First-principles data

InGaZnO4 (space group P2/m), Hf on In's site next to interstitial O, with its cations ordered, on the In site with 6 O neighbours at a mean 2.19 Å, net spin 0 μB at charge +1 and 1 μB at charge 0, in a metastable form at charge +1; DD-r2SCAN (remark: one charge is never the lowest (negative U)); E(0/+1) - E_VBM: 2.91 eV; E_CBM - E(0/+1): 1.17 eV
Al3InP4 (space group P-43m), Co replacing In, an ordered alloy, with the pure elements as reservoirs; rev-vdW-DF2 with HSE06 band edges (remark: not checked against measurements); defect formation energy at mid-gap: 1.35 eV; most stable charge state with the Fermi level at midgap: -1 e
Ag (space group Fm-3m), P on Ag's site at the coherent twin boundary on (111), relative to its site in the bulk; r2SCAN (VASP) (remark: not checked against measurements); site energy at 0.0 Å from the fault center (hexagonal stacking): -0.024 eV; site energy at 2.4 Å from the fault center (cubic stacking): -0.015 eV; site energy at 4.8 Å from the fault center (cubic stacking): -0.001 eV
inward hopping of N atoms at the stepped (211) facet of Ir, the most weakly bound atom of an adsorbed layer of 9.6 N atoms/nm² (7 per cell), with the others left on the surface, from its most stable site up to 2.15 Å deep to that 2.15 to 4.3 Å deep; r2SCAN+rVV10 + harmonic transition-state theory on rescaled rev-vdW-DF2 geometries and vibrations (remark: not checked against measurements); log10 k (k in s⁻¹) at 200 °C: -5.9; log10 k (k in s⁻¹) at 300 °C: -2.6; log10 k (k in s⁻¹) at 400 °C: -0.2
H2 adsorbed on Al-terminated γ-TiAl(110) precovered with 13.9 N per nm², 1.37 nm² cell; rev-vdW-DF2 (remark: this method missed its lab check on clean surfaces; the surface itself rearranges; the layer rearranges into a lower form than its reference; an adsorbed state may be short-lived; the layer has a lower arrangement that the search missed; may include a further rebuilding of the surface); ΔE_ads (negative for stable adsorption): -0.21 eV; shift in adsorption energy vs. the clean surface (positive if weaker): -0.17 eV
O vacancy near the interface between amorphous SiO2 and monolayer MoS2, SiO2 on top, 7.3 Å into the amorphous SiO2 from interface 2, at a site bonded to 2 Si, Fermi level at the VBM of monolayer MoS2, against O2 molecules; r2SCAN+rVV10 (remark: one site in one model; not checked against measurements); E_f (q = +1): 7.20 eV; E_f (q = 0): 5.93 eV
amorphous In-Zn-O with In:Zn = 2:1, O atom (bonded to 1 In and 2 Zn; 3.90 Å from the defect) at an O vacancy (charge +2; the missing O was bonded to 3 In and 1 Zn; nearest metals In at 2.3 Å, Zn at 2.4 Å, In at 2.7 Å, In at 2.8 Å and In at 3.0 Å); LAK on r2SCAN geometries (remark: such values missed their lab check; a learned potential made the glass; includes a lasting rearrangement of the glass; the sign means little, as η is near 1); NQCC C_Q for ¹⁷O: 2.05 MHz
amorphous In-Ga-O with In:Ga = 1:5, Ga atom (bonded to 4 O at 1.81 to 1.90 Å) (the lower in coupling of 2 such), defect-free, quenched sample 3; r2SCAN with semicore states (remark: such values missed their lab check; a learned potential made the glass); C_Q (e²qQ/h) of ⁷¹Ga: -25.6 MHz
amorphous multicomponent oxide with In, Ga and Zn cations in a mole ratio of 1:1:2, O atom (bonded to 1 Ga and 2 Zn at 1.82 to 1.95 Å), defect-free, quenched sample 8; LAK on r2SCAN geometries (remark: such values missed their lab check; a learned potential made the glass; the sign means little, as η is near 1); NQCC C_Q for ¹⁷O: 4.52 MHz
reaction Al(N(CH3)2)(Me-amd)* → Al(Me-amd)* + N(CH3)2* on Al/Cu-terminated θ-CuAl2(101), Me-amd: N,N'-dimethylacetamidinate; optB88-vdW//rev-vdW-DF2 (remark: this method puts whole depositions too far uphill); surface reaction energy ΔE, each adsorbate in its own cell: 0.29 eV
TiO2(110) (rutile, clean surface), Ti atom (in Cl3Ti; bonded to 3 Cl, and to 3 O of the surface) of the adsorbed product of the step TiCl4 → TiCl3* + Cl*, coverage 0.87 per nm²; r2SCAN on r2SCAN+rVV10 geometries (remark: the product may have lower forms); ground-state Bader charge of Ti: 2.16 e; Bader charge of Ti with the core hole (hole charge included): 1.92 e; increase in the adsorbate's Bader electron population with the core hole (an overestimate of the charge transfer): 0.65
amorphous Ga-Zn-O with Ga:Zn = 1:2, Ga atom (bonded to 4 O; 2.45 Å from the defect) at interstitial H (charge -1; as a hydroxyl; nearest metals Ga at 2.5 Å, Zn at 2.6 Å, Ga at 2.7 Å, Zn at 2.7 Å and Zn at 2.7 Å); r2SCAN (remark: not checked against measurements; a learned potential made the glass; metals trap two of the electrons, and in HSE06 such forms are almost never as stable as charge +1; without the cell's charged background, about 0.2 eV higher per unit of positive charge; with the core hole its sign may differ); initial-state contribution to the Ga 1s binding energy shift from the average over Ga atoms in the defect-free film: 0.20 eV; initial-state Ga 1s core-level binding energy shift relative to the same atom in the defect-free structure: 0.25 eV
Nb on Zr's site in amorphous Zr41Si11N48, mean over sites; PBEsol on r2SCAN geometries (remark: not checked against measurements; a learned potential made the glass; some hops don't start from their lowest state; the electronic state varies in some hops; sites were chosen for an easy hop of the host's atom); vacancy exchange barrier with a neighboring Zr vacancy: 2.19 eV
amorphous In-Ga-O with In:Ga = 3:1, O atom (bonded to 3 In and 1 Ga at 2.07 to 2.51 Å), defect-free, quenched sample 8; r2SCAN with semicore states (remark: such values missed their lab check; a learned potential made the glass); NQCC C_Q for ¹⁷O: 2.83 MHz
pre-reactive complex for gas-phase ligand exchange between ScHBr2 and SiH4 to form ScH2Br and SiH3Br, singlet; r2SCAN-D4//ωB97X-D3(BJ) (remark: not checked against measurements); H − H(separated reactants) at 298 K: -39.6 kJ/mol
a 5-atom Ni cluster on bare Si(100), with buckled dimers (p(2×2)), lowest flat-lying form; r2SCAN+rVV10 (remark: may include a change of the surface itself; an atom lies within the surface; the lowest form lies wholly beneath the top layer; the flat form isn't level); shortest intracluster Ni–Ni distance: 2.44 Å; min. distance to a surface silicon atom: 2.23 Å; cluster net charge from Bader analysis: -1.83 e; sum of the Hirshfeld spin moments of the cluster atoms: 0.0 μ_B; cluster/support interaction energy with the isolated cluster kept at its adsorbed geometry (positive for attraction): 17.26 eV
wurtzite gallium nitride, Fe–Sc complex (Fe_Ga–Sc_Ga), charge +1, spin 2, about C1 symmetry, nucleus: Ga with 4 N at 1.93 to 2.00 Å, 3.18 Å from the atom with the most spin; HSE06 (remark: the isotropic part lacks core polarization); principal value of A(⁶⁹Ga) closest to zero: 15.6 MHz; gallium-69 hyperfine parameter along the principal axis of second-strongest coupling: 16.0 MHz; largest-magnitude principal value of the ⁶⁹Ga hyperfine tensor: 20.3 MHz
H-covered Ge(001)-2×1, reaction SnCl2(g) + H* → SnHCl2* (insertion in a surface bond) at a surface Sn atom next to Ge, 2.56 nm² cell; r2SCAN+rVV10; d(Sn–Sn) at the TS (bond formed): 2.92 Å; d(Sn–H) at the TS (bond formed): 1.89 Å; TS bond length of the Sn–H bond that is cleaved: 2.22 Å; lower bound on the imaginary frequency of the transition state: 165 cm⁻¹
bare (110)-oriented RuO2 surface, ordered monolayer of the carboxylic acid C5H10O2 (R-COOH → RCOO* + H*, R = butyl, H* on a surface anion); rev-vdW-DF2 (remark: not checked against measurements; r2SCAN+rVV10's magnetism here may be an artefact; a small difference, which magnifies errors; at one density or more, without spin, though the layer may be magnetic); ΔE_rxn per additional molecule for a coverage change from 2.55 to 3.40 nm⁻² (exothermic if negative): -1.4 eV
bare (001) surface of C54-TiSi2, surface Ti atom (bonded to 7 Si, and to Cl of the adsorbate; 0.1 Å above the adsorbate-free surface's top heavy atom) beside reacted AlMeCl2 (inserted into a surface bond), coverage 0.64 per nm²; r2SCAN+rVV10 (remark: the thin slab distorts; the surface is metastable, as it has a lower form; other products may be lower); shortest Ti–Si bond: 2.56 Å; largest bond length d(Ti–Si): 2.85 Å; surface–adsorbate Ti–Cl bond length: 2.49 Å
amorphous In-Ga-O with In:Ga = 1:2, 14 O atoms (those within 4 Å of the defect) at an O vacancy (charge +2; the missing O was bonded to 1 In and 2 Ga; nearest metals Ga at 1.7 Å, Ga at 2.0 Å, In at 2.5 Å, Ga at 3.0 Å and Ga at 3.0 Å); r2SCAN (remark: not checked against measurements; a learned potential made the glass; without the cell's charged background, about 0.2 eV higher per unit of positive charge); mean initial-state O 1s core-level shift (CLS) in binding energy vs. the same atoms without the defect: 0.25 eV
HCHO* → CH2* + O* step on ruthenium(0001) carrying 3.1 preadsorbed N,N'-dimethylacetamidinate (Me-amd) ligands per nm², 1.59 nm² cell, Me-amd: N,N'-dimethylacetamidinate; RPBE//rev-vdW-DF2 (remark: not checked against measurements); surface reaction energy ΔE, each adsorbate in its own cell: -1.06 eV
Si2CN4 (silicon carbodiimide nitride) (space group Aea2), Pt replacing Si; r2SCAN with HSE06 band edges (remark: a charge may not be stable; the carriers may be the host's own); highest stable charge state: 2 e
Al(CH3)2Cl adsorbed on an aluminum-terminated Al3Ti(110) slab precovered with 15.0 fluorine atoms per nm², 1.4 nm² cell; rev-vdW-DF2 (remark: the surface itself rearranges; the layer rearranges into a higher form than its reference, and a lower one may exist; the layer has a lower arrangement that the search missed; may include a further rebuilding of the surface); Bader charge on the adsorbate (net): 0.10 e; change in surface work function after adsorption: -0.29 eV; highest harmonic vibrational frequency of the adsorbate: 3012 cm⁻¹
gaseous Y(NH2)(OiPr)2, name: amidodiisopropoxoyttrium; binary-encounter-Bethe (BEB) theory on G0W0 levels//ωB97X-D3(BJ) (remark: not checked against measurements); total electron-impact ionization cross section at 70 eV: 29.4 Å²; total electron-impact ionization cross section at 100 eV: 28.8 Å²; total electron-impact ionization cross section at 200 eV: 23.0 Å²; total electron-impact ionization cross section at 500 eV: 13.6 Å²; total electron-impact ionization cross section at 1000 eV: 8.26 Å²
gas-phase reaction WCl6 + CH3SH → W(CH3S)Cl5 + HCl; CCSD(T)//ωB97X-D3(BJ) (remark: the same calculation in ωB97M-V missed its lab check on transition metals' reaction enthalpies); reaction enthalpy ΔH_r (298 K): -10.7 kJ/mol
the aqueous cleavage of the Si-N bond of Si(NH2)3-NHSiH3 (a cluster model of silicon nitride) by water (helped by H3PO4), 3 further explicit waters, etchant at 1 mol/L, associative path; ωB97M-V/SMD//B3LYP-D4 (remark: this method missed its lab check); TS4 Gibbs energy ΔG referenced to the separate reactants at 25 °C (transfer of hydrogen): -27.0 kJ/mol; G(TS5, Si–N cleavage) − G(separated reactants) at 25 °C: -27.9 kJ/mol
Re-doped β-Ga2O3 (C2/m, 8.33% of Ga sites substituted, 3.2×10²¹ cm⁻³), periodic array of neutral dopants, site beside 6 O, at the undoped r2SCAN lattice, no spin-orbit coupling; HSE06 on r2SCAN geometries (remark: not checked against measurements); spin-down (minority) shift on doping of the lowest branch of the split conduction band edge: -0.394 eV; spectral weight carried by the lowest level split from the bottom of the conduction band, for minority spin: 11 %; shift due to doping of the second-lowest minority-spin level arising from the splitting of the conduction band minimum (CBM): 0.267 eV; minority-spin spectral weight of the second-lowest CBM sublevel: 85 %
reactant complex of the gas-phase abstraction Ir(EtCp)(CO)2 + H → Ir(cyclo[C(CHCH3)CHCHCHCH])(CO)2 + H2, doublet; ωB97X-D3(BJ); C–H distance (bond broken in the reaction): 1.10 Å; Mayer bond order (MBO) of the C–H bond cleaved during the reaction: 0.94; hydrogen–hydrogen distance for the bond formed by the reaction: 4.15 Å; H–H Mayer bond order (bond formed in the reaction): 0.00
(110) surface of tungsten, initially bare, with 4.7 oxygen atoms added per square nanometer, recoil ejection of WO from the surface, kick along the outward normal to the group WO as a whole with ligands that it shared with its neighbours, which has 10 W-W, 1 W-O and 2 O-W bonds to the surface and whose W lies 1.15 Å below the highest atom, 0.85 nm² cell at 0 K; PBEsol on r2SCAN geometries (remark: the same calculation in r2SCAN missed its lab check on differences between elements' cohesive energies); frozen-geometry removal energy E_rem of neutral WO: 14.27 eV
the gas-phase ion-pair formation e⁻ + SeCl(NHtBu) → Se(NHtBu)⁺ + Cl⁻ + e⁻; B2GP-PLYP-D3(BJ)//ωB97X-D3(BJ) (remark: not checked against measurements); thermodynamic threshold energy at 0 K: 6.63 eV
α-cristobalite SiO2(101) with 4.9 single silanols per nm², band of the O-H stretch of hydrogen-bonded OH bonded to Si (mixed with the O-H stretch of weakly hydrogen-bonded OH bonded to Hf and Si; the higher in wavenumber of 2 such; one mode per cell) at the reacting site after the step O-HfCl3* + glycol → O-HfCl2(OCH2CH2OH)* + HCl (earlier: HfCl4 binds at O-H and loses Cl as HCl), 1.6 nm² cell; rev-vdW-DF2 (remark: the product may have lower forms); avg. bond length (stretching bonds): 0.980 Å